{"formula": "Ti2Ni2Cu2InAl", "sg": "P-4m2, tetragonal", "case": "neutral Ti-site vacancy (8-fold site), 32-atom cell, μ_i = μ_i(pure element)", "xc": "HSE06 hybrid DFT", "remark": "doubtful: it includes the strain energy of another functional's geometry", "defect formation energy [eV]": 2.02}